First-principles data

grain-boundary Zn in fcc Cu (Σ7 twist, (111) plane), A = 1.16 nm² per solute by r²SCAN (remark: not checked against measurements) → E(solute at its most stable site on either fracture surface) − E(solute on a substitutional site in bulk Cu) -0.25 eV
interfacial W in the Cu(111)/Ti-TiN(111) coincidence interface (Ti-terminated TiN), areal solute density 1/0.66 nm⁻², commensurate 4:3 surface cells, θ = 30°, ε(TiN) = -2.4%, -2.4% by r²SCAN (remark: not checked against measurements; an idealized interface, with no sites tried inside the TiN; the conductor would break within itself first) → surface segregation energy E_seg^surf relative to substitution in bulk Cu, solute on the Cu fracture surface (negative if bound) 0.04 eV
P at the coincidence interface of Cu(111) with Ta-terminated rock-salt TaN(111), one solute atom per 0.72 nm², matched at 13:9 surface cells, rotated by 13.9°, TaN strained by -2.3% and -2.3% by r²SCAN (remark: not checked against measurements; an idealized interface, with no sites tried inside the TaN; the partner has distorted; the conductor would break within itself first) → ΔE_seg^s, bulk Cu substitutional site → TaN fracture surface (negative if segregation is favored) -2.75 eV